non-crystalline Si0.64Mg0.36O1.64 by r2SCAN+rVV10 (remark: a learned potential made the glass) → amorphous limit of thermal conductivity (Cahill–Pohl) at 300 K 1.1 W m⁻¹ K⁻¹, high-temperature limit of the Cahill-Pohl minimum thermal conductivity 1.3 W m⁻¹ K⁻¹, longitudinal sound speed c_L 6.17 km s⁻¹, transverse speed of sound 3.57 km s⁻¹